CsRbK2O4 in #5 | r2SCAN (remark: doubtful) | hole mass (harmonic mean over directions): 6.621 m_e
SrAg2Te2 in I4/mmm | revTPSS | hole mass (harmonic mean over directions): 0.428 m_e
Mn2OSe in #43 | PBEsol (remark: doubtful: it relaxed to a cell whose proportions differ from the given one's by over 8%) | hole mass (harmonic mean over directions): 1.009 m_e | largest spin moment on one atom: 3.513 μB
CaMg2Se2S in #44 | r2SCAN | hole mass (harmonic mean over directions): 0.477 m_e | highest zone-centre vibration of the computed cell: 266.4 cm⁻¹ | energy of mixing from CaMg2S3 and CaMg2Se3 in the Immm structure: 8.697 meV/atom